V4S7Se [R3m]; LDA; near-Fermi-level density of states (DOS, window half-width ≈ 0.4 eV) 0.760 states/eV per atom; spin polarisation of the electronic states near the Fermi level 9.18 %; largest on-site spin moment 0.646 μB
tetragonal Ga3Ni9C [P4/mmm, tetragonal]; vdW-DF-cx; near-Fermi-level density of states (DOS, window half-width ≈ 0.4 eV) 0.697 states/eV per atom
rhombohedral NbSi6C7 [R3m, rhombohedral], under biaxial strain of -1% in the (0001) plane; r2SCAN; near-Fermi-level density of states (DOS, window half-width ≈ 0.4 eV) 0.165 states/eV per atom; energy relative to the unstrained structure 3.827 meV atom⁻¹; average of the two in-plane principal stresses (tension taken as positive) -5.784 GPa
orthorhombic CuCo [Imma, orthorhombic]; PBEsol; near-Fermi-level density of states (DOS, window half-width ≈ 0.4 eV) 0.974 states/eV per atom; spin polarisation of the electronic states near the Fermi level -65.27 %; largest on-site spin moment 1.674 μB
trigonal ordered ZrS0.5Se1.5 [P-3m1, trigonal]; PBE (remark: doubtful); near-Fermi-level density of states (DOS, window half-width ≈ 0.4 eV) 0.270 states/eV per atom
orthorhombic VMo2WS8 [Imm2, orthorhombic], under biaxial strain of -2.4% in the (010) plane; GFN1-xTB (tight binding) (remark: doubtful: it relaxed to a cell whose proportions differ from the given one's by over 8%); near-Fermi-level density of states (DOS, window half-width ≈ 0.4 eV) 0.369 states/eV per atom; energy relative to the unstrained structure 10.47 meV atom⁻¹; average of the two in-plane principal stresses (tension taken as positive) -4.423 GPa
TiSSe [P63mc]; PBEsol (remark: doubtful); near-Fermi-level density of states (DOS, window half-width ≈ 0.4 eV) 0.386 states/eV per atom
trigonal MoNb3S7Se [P3m1, trigonal], under biaxial strain of +0.5% in the (0001) plane; PBE+D3(BJ) (remark: doubtful); near-Fermi-level density of states (DOS, window half-width ≈ 0.4 eV) 0.538 states/eV per atom
Hf3CN2 [P-3m1], on the lattice of Ti3CN2; PBEsol; near-Fermi-level density of states (DOS, window half-width ≈ 0.4 eV) 0.206 states/eV per atom
orthorhombic ReW2NbS8 [Pmm2, orthorhombic], under biaxial strain of -2.4% in the (010) plane; GFN1-xTB (tight binding) (remark: doubtful: it relaxed to a cell whose proportions differ from the given one's by over 8%); near-Fermi-level density of states (DOS, window half-width ≈ 0.4 eV) 0.462 states/eV per atom; energy relative to the unstrained structure 10.69 meV atom⁻¹; average of the two in-plane principal stresses (tension taken as positive) -4.394 GPa
monoclinic ZrHf5N6 [C2/m, monoclinic], under biaxial strain of -1% in the (001) plane; PBE; near-Fermi-level density of states (DOS, window half-width ≈ 0.4 eV) 0.291 states/eV per atom
orthorhombic manganese telluride [Cmcm, orthorhombic], uniaxial strain ε = +2.4% along [010]; PBE; near-Fermi-level density of states (DOS, window half-width ≈ 0.4 eV) 0.533 states/eV per atom; largest on-site spin moment 4.151 μB; vs expt.: unstrained MnTe (NiAs type, P63/mmc): ordered moment 5 μB (for Mn)